Simulation summary

Calculations on the (1 1 0) facet of Sc3Zr (space group P4/mmm, No. 123) (film thickness 9.0 Å) with r2SCAN+SOC yield a near-Fermi-level density of states (DOS, window half-width ≈ 0.2 eV) of 1.817 states/eV per atom.
Calculations on a neutral Pt vacancy in Ca3YPt4 (space group I4/mmm) (32-atom cell, from the pure elements) with DFT (r2SCAN) yield a defect formation energy of 1.61 eV.
With DFT (r2SCAN), we obtain for Ca on the Sn site (Ca_Sn) in rutile SnO2 (space group P42/mnm, No. 136) (1-in-8 replacement) a lattice constant a of 4.819 Å, a c of 3.254 Å, a ⟨dNN⟩ (dopant site, 6-fold coordination) of 2.249 Å and a per-atom volume change ΔV/V0 of 3.713 %.
With r2SCAN+rVV10, we obtain for the (1 0 0) facet of Cd4FeOSe4 (space group I-4, No. 82) (film thickness 4.5 Å) a magnetic moment of 0.40 μB per atom.
With r2SCAN+D3(BJ), we obtain for SrBeAsH (space group P3m1, No. 156) a formation energy per atom of -0.89 eV/atom.
With DFT (r2SCAN), we obtain for spinel Sn3N4 (space group Fd-3m, No. 227) a K0 of 187 GPa. As measured, it has a bulk modulus of 149 GPa (γ, spinel, equation of state).
Calculations on Sn substituting for Sb in Sr3SbBr3 (space group Pm-3m) (1 in 4) with DFT (r2SCAN) yield a lattice constant a of 6.442 Å, a ⟨dNN⟩ (dopant site, 6-fold coordination) of 3.228 Å and a per-atom volume change ΔV/V0 of 0.320 %.
With MS0, we obtain for the (100) surface of SrPtGa3 (space group I4mm) (13.1 Å film) (remark: doubtful) a near-Fermi-level density of states (DOS, window half-width ≈ 0.2 eV) of 0.435 states/eV per atom.
Calculations on neutral antisite Ga on the In sublattice (Ga_In) (site 1 of 2) in In2Ga5Sb7 (space group P1, No. 1) (supercell of 28 atoms) with DFT (r2SCAN) yield an average outward relaxation of the first-neighbor shell around the defect of -0.132 Å and a maximum host-atom displacement of 0.140 Å.
Calculations on Li substituting for Cd (site 1 of 3) in Cd3SbBr3 (space group Pm) (1 in 12) with WC (remark: doubtful: it includes the strain energy of another functional's geometry) yield a substitution energy E_sub of -1.30 eV.
Calculations on Zn on the Li site (Zn_Li) in LiMnBO3 (space group P-6, No. 174) (1-in-6 replacement) with hybrid DFT (HSE06) (remark: not the ground state; doubtful: the moment doesn't fit the electron count, so bands are partly filled on this k-mesh) yield a calculated maximum gap around the Fermi energy of 3.141 eV, a calculated HOMO-LUMO gap of 0.000 eV, a total spin magnetic moment of the cell of 30 μB and a maximum local spin moment of 4.579 μB.
Calculations on MgCd3Se4 (space group P-43m, No. 215) with hybrid DFT (HSE06) yield a K0 of 50 GPa.